Simulation summary

With HSE06, we obtain for BaTeSe [Ima2] a computed band gap E_g of 1.3 eV.